DFT results

1. monoclinic AuNaTe2 (space group C2/m, No. 12): r2SCAN cell parameter a 10.06 Å, b lattice parameter 4.089 Å, lattice parameter c 6.907 Å, mass density 6.229 g/cm³, mean NN distance 2.822 Å, cell angle beta (conventional cell) 116.9 °